Calculated properties

methyl-terminated amorphous SiO2 with residual OH (2.8 Si-CH3 and 1.4 OH per nm²), a model of SiOCH, reaction O-H* + SiHCl3 → O-SiCl3* + H2, A = 1.45 nm², P = 10 Pa by transition-state theory on rev-vdW-DF2//r²SCAN+rVV10 (remark: this method missed its lab check on sticking probabilities; one patch of a glass that a learned potential made; the slab may have a lower form; with estimated vibrations) => log k (base 10, k in s⁻¹) for the surface reaction from the adsorbed state at 250 °C -2.8
amorphous Si3N4, surface groups: 4.3 NH2/nm² + 4.3 NH/nm², reaction [C2H2N3]* + MoCl5 → Cl* + [C2H2N3]MoCl4 at a full inhibitor layer of 1,2,4-triazole (bound by triazole + NH2* → C2H2N3* + NH3; 3.4 per nm²), less one molecule per cell,, A = 1.16 nm², P = 10 Pa by transition-state theory on optB88-vdW//r²SCAN+rVV10 (remark: not checked against measurements; its edge-sharing tetrahedra may be unusually reactive; one patch of a glass that a learned potential made; the slab has a lower form; with estimated vibrations) => log k (base 10, k in s⁻¹) for the surface reaction from the adsorbed state at 400 °C -1.4
bare Ru(0001), reaction HfCpCl3 → Hf(C5H5)Cl2* + Cl* (HfCpCl3 = trichloro(cyclopentadienyl)hafnium) at a full inhibitor layer of acetylacetone (enol) (bound by Hacac → C5H7O2* + ½ H2; 2.5 per nm²), 1.57 nm² cell, gas at 10 Pa by transition-state theory on optB88-vdW//r²SCAN+rVV10 (remark: not checked against measurements; from a constrained structure, not a true saddle; the inhibitors move aside, over an unknown barrier; the top may be a constrained point on the way into the layer; with estimated vibrations) => log k (base 10, k in s⁻¹) for the surface reaction from the adsorbed state at 250 °C 2.0
clean Cu(111), reaction HfI4 → HfI4* (between the inhibitors) at a full inhibitor layer of acetylacetone (enol) (bound by Hacac → C5H7O2* + ½ H2; 2.7 per nm²), A = 1.48 nm², P = 10 Pa by transition-state theory on optB88-vdW//r²SCAN+rVV10 (remark: not checked against measurements; from a constrained structure, not a true saddle; the inhibitors move aside, over an unknown barrier; the top may be a constrained point on the way into the layer; with estimated vibrations) => log k (base 10, k in s⁻¹) for the surface reaction from the adsorbed state at 250 °C 8.8
amorphous HfO2 with 6.7 OH/nm², reaction O-[C4H12NSi]* + HfCp2Me2 → O-Hf(C5H5)2Me* + [C4H12NSi]Me (HfCp2Me2 = bis(cyclopentadienyl)dimethylhafnium) at a full inhibitor layer of bis(dimethylamino)dimethylsilane (bound by SiMe2(NMe2)2 + H* → SiC4H12N* + C2H7N; 1.7 per nm²), A = 1.19 nm², P = 10 Pa by transition-state theory on ωB97M-V//r²SCAN+rVV10 (remark: not checked against measurements; a higher saddle may lie on the way; from a constrained structure, not a true saddle; one patch of a glass that a learned potential made; with estimated vibrations) => log k (base 10, k in s⁻¹) for the surface reaction from the adsorbed state at 250 °C -20.5
clean W(110), reaction [C6H5N]H* + Hf(MeCp)2Me(OMe) → [C6H5N]Hf(MeCp)2(OMe)* + CH4 (Hf(MeCp)2Me(OMe) = methoxo(methyl)bis(methylcyclopentadienyl)hafnium) at a full inhibitor layer of aniline (bound by aniline → C6H6N* + ½ H2; 2.0 per nm²), A = 1.48 nm², P = 10 Pa by transition-state theory on optB88-vdW//r²SCAN+rVV10 (remark: not checked against measurements; a spectator ligand has slipped on or left its metal; with estimated vibrations) => log k (base 10, k in s⁻¹) for the surface reaction from the adsorbed state at 250 °C -0.1
amorphous Al2O3 with 7.2 OH/nm², reaction [C5H7O2]* + WCl5 → Cl* + [C5H7O2]WCl4* at a full inhibitor layer of acetylacetone (enol) (bound by Hacac + OH* → C5H7O2* + H2O; 3.6 per nm²), less one molecule per cell,, A = 1.11 nm², P = 10 Pa by transition-state theory on optB88-vdW//r²SCAN+rVV10 (remark: not checked against measurements; a surface atom is drawn up, over an unknown barrier; from a constrained structure, not a true saddle; one patch of a glass that a learned potential made; the slab has a lower form; with estimated vibrations) => log k (base 10, k in s⁻¹) for the surface reaction from the adsorbed state at 400 °C 10.0
clean (100) surface of TiN, reaction BuCHCH2 → C6H11* + H* (by C-H scission, with the H going to the surface's N; BuCHCH2 = 1-hexene), A = 1.16 nm², P = 10 Pa by transition-state theory on rev-vdW-DF2//r²SCAN+rVV10 (remark: this method missed its lab check on sticking probabilities; crowded by its periodic images; with estimated vibrations) => log k (base 10, k in s⁻¹) for the surface reaction from the adsorbed state at 250 °C 3.4
amorphous WO3 with 4.1 OH per nm² (a model of tungsten's native oxide), reaction pyridine → C5H4N* + H* (by C-H scission), 1.46 nm² cell, gas at 10 Pa by transition-state theory on optB88-vdW//r²SCAN+rVV10 (remark: r2SCAN+rVV10 missed its lab check on sticking probabilities; a lower path may exist; one patch of a glass that a learned potential made; with estimated vibrations) => log k (base 10, k in s⁻¹) for the surface reaction from the adsorbed state at 250 °C -12.0